{"formula": "La in place of Hf paired with a vacancy of O at the 180° domain wall on (100) in polar orthorhombic (Pca21) HfO2", "case": "with the tetragonal pattern reversed and the polar layers in register, charge +1, defect at (0, 0, 0) and (-0.25, -0.25, 0.25) of the non-polar parent's cell, 3-fold O site, one defect per 51 Å² of wall", "xc": "PBEsol on r2SCAN+rVV10 geometries", "remark": "not checked against measurements; the wall slides freely from some places; the wall is held partway through a step, so it depends on the defects' spacing; uncorrected for its images' field, which can attract the wall", "defect–wall interaction energy, with attraction counted as positive [eV]": 1.018}
{"formula": "Zr on the Hf sublattice at the 180° domain boundary on (110) in polar orthorhombic HfO2 (Pca2_1, No. 29)", "case": "tetragonal distortion reversed and polar layers not offset, charge 0, defect at fractional (0, 0, 0) of the non-polar parent cell, areal density one defect per 73 Å² of wall", "xc": "HSE06 on r2SCAN+rVV10 geometries", "remark": "not checked against measurements", "defect–wall interaction energy, with attraction counted as positive [eV]": -0.002, "absolute energy difference between the two domains [eV]": 0.002}
{"formula": "N on the O sublattice at the 180° domain boundary on (010) in polar orthorhombic ZrO2 (Pca2_1, No. 29)", "case": "tetragonal mode in phase across the wall, in-register polar layers, -1 charge state, defect position (0.25, 0.75, 0.25) in nonpolar parent cell units, O site of coordination number 3, one defect every 54 Å² of wall", "xc": "r2SCAN on r2SCAN+rVV10 geometries", "remark": "not checked against measurements; the wall slides freely from some places; uncorrected for its images' field, which can attract the wall", "defect–wall interaction energy, with attraction counted as positive [eV]": 0.354}
{"formula": "Mn in place of Ti paired with a vacancy of O at the head-to-tail 90° domain wall on (101) in tetragonal PbTiO3", "case": "charge 0, defect at non-polar parent-cell positions (0.5, 0.5, 0.5) and (0.5, 0.5, 1), wall coverage one defect per 89 Å²", "xc": "HSE06 on r2SCAN+rVV10 geometries", "remark": "not checked against measurements", "defect–wall interaction energy, with attraction counted as positive [eV]": 0.095, "absolute energy difference between the two domains [eV]": 0.875}
{"formula": "Gd on the Hf sublattice at the 180° domain boundary on (110) in polar orthorhombic Hf0.5Zr0.5O2 (Pca2_1, No. 29)", "case": "reversed-tetragonal wall with registered polar layers, cation planes ordered alternately along c, Q = -1, defect located at (0, 0, 0) in the non-polar parent's cell, one defect per 74 Å² of domain wall", "xc": "HSE06 on r2SCAN+rVV10 geometries", "remark": "not checked against measurements; uncorrected for its images' field, which can attract the wall", "defect–wall interaction energy, with attraction counted as positive [eV]": 0.053, "absolute energy difference between the two domains [eV]": 0.000}
{"formula": "substitutional Cd on the Al site at the 180° domain wall lying in the (11-20) plane of wurtzite AlN", "case": "wall: armchair IDB, defect charge: -1, wall area per defect: 107 Å²", "xc": "r2SCAN on r2SCAN+rVV10 geometries", "remark": "not checked against measurements; uncorrected for its images' field, which can attract the wall", "defect–wall interaction energy, with attraction counted as positive [eV]": 0.032, "absolute energy difference between the two domains [eV]": 0.000}
{"formula": "N in place of O at the 180° domain wall on (010) in polar orthorhombic (Pca21) Hf0.5Zr0.5O2", "case": "with the tetragonal pattern kept and the polar layers in register, cations ordered in planes that alternate along c, at -1% biaxial strain across the polar axis, charge -1, defect at (0.25, 0.75, 0.25) of the non-polar parent's cell, 3-fold O site, one defect per 53 Å² of wall", "xc": "LDA on r2SCAN+rVV10 geometries", "remark": "not checked against measurements; the wall slides freely from some places; the wall is held partway through a step, so it depends on the defects' spacing; uncorrected for its images' field, which can attract the wall", "defect–wall interaction energy, with attraction counted as positive [eV]": 0.507}
{"formula": "substitutional Zn on the Al site at the 180° domain wall lying in the (10-10) plane of wurtzite AlN", "case": "inversion domain boundary of zigzag IDB* type, charge state -1, wall area per defect 185 Å²", "xc": "LDA on r2SCAN+rVV10 geometries", "remark": "not checked against measurements; uncorrected for its images' field, which can attract the wall", "defect–wall interaction energy, with attraction counted as positive [eV]": 0.050, "absolute energy difference between the two domains [eV]": 0.000}
{"formula": "Sc_Al–V_N pair at the 180° domain wall lying in the (21-30) plane of wurtzite AlN", "case": "IDB* wall with one kink per 2.5 unit cells, moving by kink propagation, q = +1, defect sites (0.333, 0.667, 0) and (-0.333, 0.333, 0) in the non-polar parent cell, wall area per defect 123 Å²", "xc": "LDA on r2SCAN+rVV10 geometries", "remark": "not checked against measurements; uncorrected for its images' field, which can attract the wall", "defect–wall interaction energy, with attraction counted as positive [eV]": 0.365, "absolute energy difference between the two domains [eV]": 0.001}
{"formula": "substitutional In on the Al site at the 180° domain wall lying in the (21-30) plane of wurtzite AlN", "case": "an IDB* broken by a kink at every 2.5 cells, which steps forward by shifting these kinks along, carrying one defect of charge 0 on every 123 Å² of wall", "xc": "HSE06 on r2SCAN+rVV10 geometries", "remark": "not checked against measurements", "defect–wall interaction energy, with attraction counted as positive [eV]": 0.024, "absolute energy difference between the two domains [eV]": 0.000}
{"formula": "Mg_Al–V_N pair at the 180° domain wall lying in the (11-20) plane of wurtzite AlN", "case": "armchair polarity inversion boundary, defect pair with q = +2 at (0.333, 0.667, 0) and (-0.333, 0.333, 0) in nonpolar parent coordinates, areal pair density 1/(107 Å²)", "xc": "HSE06 on r2SCAN+rVV10 geometries", "remark": "not checked against measurements; uncorrected for its images' field, which can attract the wall", "defect–wall interaction energy, with attraction counted as positive [eV]": 0.296, "absolute energy difference between the two domains [eV]": 0.000}